First-principles data

Calculations on Ba3Bi2O6 (barium bismuth oxide) (space group I4/mmm, No. 139) with r²SCAN yield a rigidity modulus of 32 GPa and an E of 85 GPa. With r2SCAN+rVV10, we obtain for TlV2Te4 (thallium vanadium telluride) (space group C2/m, No. 12) an enthalpy of formation of -0.48 eV atom⁻¹. Calculations on Tl2BaTe2 (thallium barium telluride) (space group P-3m1, No. 164) with r2SCAN+rVV10 yield a cell volume per atom of 40.1 Å³/atom. Calculations on Ti3Cu2O (titanium copper oxide) (space group P4132, No. 213) with r2SCAN+DMFT at 600 K with a fixed double counting yield a magnetic-ion share of the DMFT DOS at the gap edge where that share is smaller (0 if gapless or if a wide band sets the gap) of 0.00 %. With r²SCAN, we obtain for intermetallic Rh2FeSn (space group I4/mmm, No. 139) a B_0 of 200 GPa. Calculations on RaSiN2 (space group Cmce) with r²SCAN yield a crystallographic density D_x of 7.24 g/cm³, an energy above the lowest-energy combination of other phases of -150 meV atom⁻¹ and a cohesive energy (E_coh) of 5.19 eV atom⁻¹. With r²SCAN, we obtain for the cubic Laves phase ThRu2(311) surface a workfunction of 3.45 eV. Calculations on LaHf3N4 (lanthanum hafnium nitride) (space group P63/mmc, No. 194) with r²SCAN yield a theoretical bandgap of 0.00 eV. With r²SCAN, we obtain for ScZr2N2 (scandium zirconium nitride) (space group Immm, No. 71) a cell volume per atom of 14.5 Å³/atom. Calculations on the (10-10) surface of wurtzite MgSe (space group P63mc) with r²SCAN yield a surface formation energy of 0.50 J/m2. With r²SCAN, we obtain for Ba2Ir3O8 (barium iridium oxide) (space group C2/m, No. 12) a magnetization M of 0.00 μ_B/atom. Calculations on pseudobrookite Fe2TiO5 with r2SCAN+U yield a magnetization M of 0.00 μ_B/atom.